Calculations on a free-standing (111) film of 5 cation layers cut from polar orthorhombic (Pca21) Hf0.5Zr0.5O2 (polar axis c, Hf and Zr in alternate planes, with 1 × (O replaced by N on the positive face and H⁺ added on the negative face) per 45 Å² cell) with r2SCAN+rVV10 (remark: not checked against measurements) yield a mean cation Bader charge in cation layer 1 (counted from the polarization's positive face) of 2.60 e, a mean cation Bader charge in cation layer 2 (counted from the polarization's positive face) of 2.66 e, a mean cation Bader charge in cation layer 3 (counted from the polarization's positive face) of 2.67 e, a mean cation Bader charge in cation layer 4 (counted from the polarization's positive face) of 2.68 e and a mean cation Bader charge in cation layer 5 (counted from the polarization's positive face) of 2.65 e.